Q: What does r²SCAN give for BaPd5Ga2 in Immm?
A: The NN Pd–Ga separation is 2.41 Å and the NN Ba–Pd separation is 3.36 Å.

Q: What does r²SCAN give for Ca3Pt4Si4 in Immm, #71?
A: The dNN(Si–Si) is 2.33 Å, the NN Pt–Si separation is 2.36 Å, the NN Ca–Si separation is 3.12 Å and the NN Ca–Pt separation is 3.17 Å.

Q: What does r²SCAN give for Ag4Ga in I4/m, #87?
A: The NN Ag–Ga separation is 2.83 Å.

Q: What does r²SCAN give for BaMnIrAs2 in I-4m2, #119?
A: The NN Ir–As separation is 2.49 Å, the NN Mn–As separation is 2.49 Å and the NN Ba–As separation is 3.41 Å.

Q: What does r²SCAN give for NbNiSn in P63/mmc?
A: The NN Ni–Sn separation is 2.54 Å and the dNN(Nb–Nb) is 2.91 Å.

Task: estimate the r²SCAN result for LiVRuSi in F-43m.
Answer: NN Li–Si separation 2.52 Å, NN Li–V separation 2.52 Å and NN V–Ru separation 2.52 Å

Task: estimate the r²SCAN result for Cr2MnAl in P4mm.
Answer: dNN(Cr–Cr) 2.55 Å, NN Cr–Mn separation 2.59 Å and NN Mn–Al separation 2.61 Å

Task: estimate the r²SCAN result for Sc3Zr2Ni2 in C2/m.
Answer: NN Zr–Ni separation 2.62 Å and NN Sc–Ni separation 2.63 Å

Task: estimate the r²SCAN result for NpCd11 in Pm-3m, #221.
Answer: dNN(Cd–Cd) 2.88 Å and NN Np–Cd separation 3.50 Å

Q: What does r²SCAN give for Ca2ScRh7P3 in I-4m2, #119?
A: The NN Rh–P separation is 2.24 Å, the dNN(Rh–Rh) is 2.80 Å, the NN Sc–Rh separation is 2.80 Å and the NN Ca–P separation is 3.03 Å.

Task: estimate the r²SCAN result for AlRu2O6 in P321.
Answer: NN Al–O separation 1.87 Å and NN Ru–O separation 1.96 Å

Task: estimate the r²SCAN result for Y2Pt5Zn5 in Pmmm, #47.
Answer: dNN(Zn–Zn) 2.59 Å, NN Pt–Zn separation 2.60 Å and NN Y–Pt separation 2.94 Å

Task: estimate the r2SCAN+rVV10 result for Th2AsI2 in P-3m1, #164.
Answer: NN Th–As separation 2.91 Å and NN Th–I separation 3.28 Å

Task: estimate the r²SCAN result for Y4P3Te in P63/mmc.
Answer: NN Y–P separation 2.76 Å and NN Y–Te separation 3.15 Å

Q: What does r²SCAN give for BaCu2Ga2Al in Cmcm, #63?
A: The NN Cu–Ga separation is 2.50 Å, the NN Cu–Al separation is 2.57 Å and the NN Ba–Ga separation is 3.39 Å.

Task: estimate the r2SCAN+rVV10 result for Rb3Y2AcSe6 in C2/m, #12.
Answer: NN Y–Se separation 2.90 Å, NN Ac–Se separation 3.08 Å and NN Rb–Se separation 3.34 Å